DFT results

When neutral manganese on the arsenic site (next to 6 Ti) in trigonal MnTi3C2As2 (space group P3m1) (32-atom supercell, referenced to the pure elements) is calculated with GGA-PBEsol, the formation energy is 3.42 eV.
We ran LDA on a neutral Pd-on-Se antisite (3-fold site) in a sheet of Pd2Se3 (20-atom cell, Pd-rich) (remark: doubtful: it includes the strain energy of another functional's geometry) and found that its formation energy is 1.88 eV.
We ran MACE-MPA-0 (machine-learned potential) on a neutral niobium vacancy in cubic Ba4ScNb3O12 (space group Im-3m) (40-atom supercell, referenced to the pure elements) and found that its formation energy is 5.14 eV.
We ran GGA-PBEsol on a neutral F vacancy (site 3 of 5) in Pd2F5 (space group P-1) (28-atom cell, F-rich) and found that its formation energy is 2.17 eV.